DFT results

orthorhombic Y2TiO5 (Pnma), interstitial Ti by r2SCAN with HSE06 band edges (remark: further charges may be stable) → zero phonon line (electron capture at charge +4) 2.64 eV, relaxation energy (electron capture at charge +4) 0.93 eV, mean phonon energy (electron capture at charge +4) 65 meV, lower bound on the Huang Rhys factor (electron capture at charge +4) 14.4, classical barrier to nonradiative capture (electron capture at charge +4) 0.78 eV, emission peak if radiative (electron capture at charge +4) 1.71 eV
mullite-type Bi2Al4O9, Sn-on-Bi substitution by r2SCAN with HSE06 band edges → zero phonon line (hole capture at charge -1) 2.16 eV, relaxation energy (hole capture at charge -1) 0.87 eV, mean phonon energy (hole capture at charge -1) 53 meV, lower bound on the Huang Rhys factor (hole capture at charge -1) 16.3, classical barrier to nonradiative capture (hole capture at charge -1) 0.47 eV, emission peak if radiative (hole capture at charge -1) 1.28 eV
rutile MgF2 (P42/mnm), O on F's site by hybrid DFT (HSE06) → zero phonon line (hole capture at charge -1) 5.20 eV, relaxation energy (hole capture at charge -1) 1.80 eV, mean phonon energy (hole capture at charge -1) 63 meV, lower bound on the Huang Rhys factor (hole capture at charge -1) 28.7, classical barrier to nonradiative capture (hole capture at charge -1) 1.61 eV, emission peak if radiative (hole capture at charge -1) 3.40 eV
Zn4TeSe3 (P-43m), interstitial Se by r2SCAN+rVV10 with HSE06 band edges → zero phonon line (hole capture at charge -2) 1.74 eV, relaxation energy (hole capture at charge -2) 0.73 eV, mean phonon energy (hole capture at charge -2) 10 meV, lower bound on the Huang Rhys factor (hole capture at charge -2) 70.4, classical barrier to nonradiative capture (hole capture at charge -2) 0.35 eV, emission peak if radiative (hole capture at charge -2) 1.01 eV
Bi3GaS6 (Cmc21), Pm-on-Bi substitution, 8b position, fractional coordinates 0.19, 0.4, 0.07 by r2SCAN+rVV10 with HSE06 band edges (remark: further charges may be stable; Its formation energy is below zero at every Fermi level, so either the crystal takes up this defect in bulk, or a competing phase that would limit it isn't listed) → zero phonon line (electron capture at charge +3) 1.77 eV, relaxation energy (electron capture at charge +3) 0.41 eV, mean phonon energy (electron capture at charge +3) 36 meV, lower bound on the Huang Rhys factor (electron capture at charge +3) 11.4, classical barrier to nonradiative capture (electron capture at charge +3) 1.12 eV, emission peak if radiative (electron capture at charge +3) 1.36 eV
CuScHfSe4 (Imma), Nb-on-Hf substitution by r2SCAN with HSE06 band edges → zero phonon line (electron capture at charge +1) 0.33 eV, relaxation energy (electron capture at charge +1) 0.24 eV, mean phonon energy (electron capture at charge +1) 18 meV, lower bound on the Huang Rhys factor (electron capture at charge +1) 13.3, classical barrier to nonradiative capture (electron capture at charge +1) 0.01 eV
zinc-blende ZnSe, Ni-on-Zn substitution by hybrid DFT (HSE06) → zero phonon line (hole capture at charge -1) 1.82 eV, relaxation energy (hole capture at charge -1) 0.22 eV, mean phonon energy (hole capture at charge -1) 23 meV, lower bound on the Huang Rhys factor (hole capture at charge -1) 9.8, classical barrier to nonradiative capture (hole capture at charge -1) 2.91 eV, emission peak if radiative (hole capture at charge -1) 1.60 eV
ScTiSbO6 (P-31c), Nb on Ti's site by r2SCAN with HSE06 band edges → zero phonon line (hole capture at charge 0) 3.68 eV, relaxation energy (hole capture at charge 0) 0.82 eV, mean phonon energy (hole capture at charge 0) 77 meV, lower bound on the Huang Rhys factor (hole capture at charge 0) 10.7, classical barrier to nonradiative capture (hole capture at charge 0) 2.47 eV, emission peak if radiative (hole capture at charge 0) 2.85 eV
Cu2ZnSiTeS3 (Cm), P on Si's site by r2SCAN with HSE06 band edges → zero phonon line (electron capture at charge +1) 0.96 eV, relaxation energy (electron capture at charge +1) 0.46 eV, mean phonon energy (electron capture at charge +1) 30 meV, lower bound on the Huang Rhys factor (electron capture at charge +1) 15.4, classical barrier to nonradiative capture (electron capture at charge +1) 0.14 eV, emission peak if radiative (electron capture at charge +1) 0.51 eV
LiAuF4 (C2/c), Au-on-Li antisite defect by r2SCAN with HSE06 band edges (remark: further charges may be stable) → zero phonon line (electron capture at charge +1) 2.26 eV, relaxation energy (electron capture at charge +1) 0.73 eV, mean phonon energy (electron capture at charge +1) 43 meV, classical barrier to nonradiative capture (electron capture at charge +1) 0.80 eV, emission peak if radiative (electron capture at charge +1) 1.53 eV, emission width at 300 K (electron capture at charge +1) 0.50 eV
BaAgAs (P63/mmc), Ag self-interstitial by r2SCAN+rVV10 with HSE06 band edges (remark: further charges may be stable) → zero phonon line (electron capture at charge 0) 0.35 eV, relaxation energy (electron capture at charge 0) 0.22 eV, mean phonon energy (electron capture at charge 0) 11 meV, lower bound on the Huang Rhys factor (electron capture at charge 0) 21.1, classical barrier to nonradiative capture (electron capture at charge 0) 0.02 eV
Bi3SbO7 (P-1), N-on-O substitution, 2i Wyckoff site with reduced coordinates (0.09, 0.93, 0.27) by r2SCAN with HSE06 band edges → zero phonon line (electron capture at charge 0) 2.62 eV, relaxation energy (electron capture at charge 0) 0.65 eV, mean phonon energy (electron capture at charge 0) 57 meV, lower bound on the Huang Rhys factor (electron capture at charge 0) 11.6, classical barrier to nonradiative capture (electron capture at charge 0) 1.48 eV, emission peak if radiative (electron capture at charge 0) 1.96 eV
NdMoO4Br (P-1), Nb-on-Mo substitution, 2i Wyckoff site with reduced coordinates (0.27, 0.59, 0.63) by r2SCAN with HSE06 band edges (remark: further charges may be stable) → zero phonon line (electron capture at charge 0) 1.99 eV, relaxation energy (electron capture at charge 0) 1.04 eV, mean phonon energy (electron capture at charge 0) 24 meV, lower bound on the Huang Rhys factor (electron capture at charge 0) 44.3, classical barrier to nonradiative capture (electron capture at charge 0) 0.21 eV, emission peak if radiative (electron capture at charge 0) 0.94 eV
ScF3 (Pm-3m), Hf on Sc's site by r2SCAN with HSE06 band edges (remark: further charges may be stable) → zero phonon line (hole capture at charge 0) 7.48 eV, relaxation energy (hole capture at charge 0) 1.46 eV, mean phonon energy (hole capture at charge 0) 79 meV, lower bound on the Huang Rhys factor (hole capture at charge 0) 18.7, classical barrier to nonradiative capture (hole capture at charge 0) 6.17 eV, emission peak if radiative (hole capture at charge 0) 6.01 eV
CaIn2S4 (Cccm), S-on-In antisite defect by r2SCAN with HSE06 band edges (remark: further charges may be stable) → zero phonon line (electron capture at charge 0) 1.85 eV, relaxation energy (electron capture at charge 0) 0.62 eV, mean phonon energy (electron capture at charge 0) 29 meV, lower bound on the Huang Rhys factor (electron capture at charge 0) 21.7, classical barrier to nonradiative capture (electron capture at charge 0) 0.61 eV, emission peak if radiative (electron capture at charge 0) 1.23 eV
2H-WSe2, W-on-Se antisite defect by r2SCAN+rVV10 with HSE06 band edges (remark: further charges may be stable) → zero phonon line (electron capture at charge +1) 0.80 eV, relaxation energy (electron capture at charge +1) 0.06 eV, emission peak if radiative (electron capture at charge +1) 0.74 eV, emission width at 300 K (electron capture at charge +1) 0.13 eV